Simulation summary

crystal & system & theory & remark & result \\
\hline
vacancy-compensated Ca-doped Pca2₁ ZrO₂, Ca on 3.12% of cation sites and vacancies on 1.56% of O sites & ε_biax = +1%, (111) film, one Zr₃₁CaO₆₃ SQS, monodomain, axes: 1 long, 3 along P (P = 0 in fluorite) & r²SCAN+rVV10 & not checked against measurements & piezoelectric coefficient e33 -1.35 C/m²; piezoelectric coefficient e31 -1.58 C/m²; piezoelectric coefficient e32 -1.87 C/m²; piezoelectric coefficient e15 -0.26 C/m²; piezoelectric coefficient e24 0.71 C/m² \\
wurtzite-structure AlN containing 16.7 at.% magnesium and 16.7 at.% silicon relative to total cations & (0001) film, εxx = εyy = 0%, single SQS cell (Al₃₂Mg₈Si₈N₄₈), single ferroelectric domain & PBEsol & not checked against measurements & piezoelectric coefficient e33 1.51 C/m²; piezoelectric coefficient e31 -0.61 C/m²; piezoelectric coefficient e15 -0.34 C/m²; clamped-film piezoelectric coefficient e31,f -1.10 C/m² \\
polar orthorhombic (Pca21) Hf0.5Zr0.5O2 with Gd on 12.5% of the cation sites and compensating vacancies on 3.12% of the O sites & (001) film at -2% biaxial strain, one quasi-random Hf14Zr14Gd4O62 cell, single domain, axis 1 the long one and 3 along the polarization as counted from fluorite & PBEsol & not checked against measurements & piezoelectric coefficient e33 -0.36 C/m²; piezoelectric coefficient e31 0.23 C/m²; piezoelectric coefficient e32 -1.31 C/m²; piezoelectric coefficient e15 0.35 C/m²; piezoelectric coefficient e24 0.91 C/m² \\
polar orthorhombic (Pca21) ZrO2 with La on 6.25% of the cation sites and compensating vacancies on 1.56% of the O sites & (111) film at 0% biaxial strain, one quasi-random Zr30La2O63 cell, single domain, axis 1 the long one and 3 along the polarization as counted from fluorite & LDA & not checked against measurements & piezoelectric coefficient e33 -1.77 C/m²; piezoelectric coefficient e31 -1.07 C/m²; piezoelectric coefficient e32 -1.69 C/m²; piezoelectric coefficient e15 -0.17 C/m²; piezoelectric coefficient e24 0.75 C/m² \\